Simulation summary

r²SCAN+D3(BJ) gives triclinic C₆H₄F₄Br₂P₂ [P1̄] (pressure: 4.5 GPa) an average volume per atom of 12.3 Å^3/atom.

r²SCAN+D3(BJ) gives monoclinic C₆H₉BrN₂S₂ [C2/c] a ΔHf of -0.10 eV atom⁻¹.